compound  case  theory  result
first saddle point on the reaction path for In–O bond rupture by HCl in water-solvated InCl<sub>2</sub>(H<sub>2</sub>O)-OIn(OH)<sub>2</sub>(H<sub>2</sub>O) (cluster model for In<sub>2</sub>O<sub>3</sub>)  3 further explicit waters, etchant at 1 mol/L, its parts already together, a path on which the metal first binds the new group; at this point: In-Cl forms  ωB97M-V/SMD//B3LYP-D4  bond order (Wiberg) of the In–O linkage to the departing fragment 0.37; intrinsic atomic orbital partial charge on the central indium atom 1.27 e; IAO atomic charge on the departing O atom -0.89 e; Wiberg bond order (WBO) of the forming indium–chlorine bond 0.21
second intermediate in the aqueous cleavage of the In-O bond of [In(OH)3-OSi(OH)3]⁻ (a cluster model of a silicate of In) by H2O2 (keeping its O-O bond)  3 further explicit waters, etchant at 1 mol/L, a path on which the metal first binds the new group; at this point: with the bond whole and a new group other than water on the metal  ωB97M-V/SMD//B3LYP-D4  bond order (Wiberg) of the In–O linkage to the departing fragment 0.18